DFT results

[RPBE//r²SCAN+rVV10] α-quartz SiO2(10-10) with 7.6 vicinal silanols per nm², etch step (*O)3SiF + HF(g) + H2O(g) → (*O)2SiF2 + *OH + H2O(g) (HF breaking the Si-O back bond, with H2O as the proton's relay), surface unit cell of 1.31 nm² (remark: not checked against measurements; the reference surface relaxed to a lower form): combined adsorption energy of the two reactant molecules before reaction (negative = exothermic) = -0.80 eV, reaction energy from the separated reactants to the separated products = 0.74 eV, minimum ΔE_rxn over the sites sampled (separated reactants → separated products) = -0.09 eV, E(adsorbed products) − E(separated reactants) = 0.68 eV
[HSE06-D3(BJ)//r²SCAN+rVV10 with a CCSD(T) cluster correction] Si(100)-(2×1):H with one H on each dimer atom, etch step (*Si)2Si(OH)2 + H2O(g) + NH3(g) → (*Si)Si(OH)3 + *SiH + NH3(g) (H2O breaking the Si-Si back bond, with NH3 as the proton's relay; once the site has reacted with 1 H2O), surface unit cell of 1.18 nm² (remark: not checked against measurements): combined adsorption energy of the two reactant molecules before reaction (negative = exothermic) = -0.95 eV, reaction energy from the separated reactants to the separated products = -0.80 eV, E(adsorbed products) − E(separated reactants) = -1.29 eV, product desorption energy = 0.49 eV